paraelectric Sn2P2S6 was studied in r2SCAN+rVV10, where its magnetization M equals 0.00 μB per atom. TiNi austenite was studied in DFT-PBE, where its magnetization M equals 0.00 μB per atom. Within DFT-r2SCAN, orthorhombic Ce2CrN3 (space group No. 71) is found to have a magnetization M of 0.00 μB per atom. Within DFT-r2SCAN, ReMn (space group Pm-3m) is found to have a magnetization M of 1.06 μB per atom. Within DFT-PBE, TaNiP (space group P-62m) is found to have a magnetization M of 0.00 μB per atom. Within r2SCAN+U, tetragonal MoBO4 (space group No. 141) is found to have a magnetization M of 0.00 μB per atom. Within r2SCAN+rVV10, rhombohedral Be3N2 (space group No. 160) is found to have a magnetization M of 0.00 μB per atom. Within DFT-r2SCAN, monoclinic Eu2Pt2In (space group No. 15) is found to have a magnetization M of 2.81 μB per atom.